crystal; symmetry; functional; remark; volume [Å³ per atom]
W3Se5Te; Cm; GFN1-xTB (tight binding); doubtful: it relaxed to a cell whose proportions differ from the given one's by over 8%; 18.9